DFT results

Crystal & Space group & System & Functional & Remark & Highest-frequency Γ mode without LO–TO splitting [cm-1] \\
\hline
Cu$_2$Si & P$\bar{6}$2m & - & MACE-MPA-0 (machine-learned potential) & without LO-TO splitting & 322 \\
stannite-type CdCu$_2$SiTe$_4$ & - & +0.5% isotropic strain within the (001) plane & B3LYP+SOC & without LO-TO splitting & 338 \\